First-principles data

Task: estimate the DFT (r2SCAN) result for a neutral Cs vacancy in Cs2LuAgCl6 (space group Fm-3m) (40-atom cell).
Answer: mean radial displacement of the defect's first coordination shell (positive outward) 0.095 Å and max. displacement of host atoms 0.096 Å

Q: What does WC give for L12 PdCu3 (space group Pm-3m)?
A: The average DOS within approximately ±0.4 eV of the Fermi level is 0.396 states/eV per atom.

Task: estimate the hybrid DFT (HSE06) result for a (111) surface slab of YbIn3 (≈8 Å thick, In → Sn substitution at the outermost In sites).
Answer: computed band gap 0.0 eV

Task: estimate the DFT (PBEsol) result for Ba2HgAsSb (space group No. 11).
Answer: incompressibility 27 GPa